adsorbed CCHCH(O)CHCHC on Ru(101̄5) | rev-vdW-DF2 | total net Bader charge summed over the adsorbate atoms -1.65 e | ΔΦ upon adsorption (1 adsorbate per 1.35 nm²) -0.19 eV | largest harmonic frequency of the adsorbed species 2989 cm^-1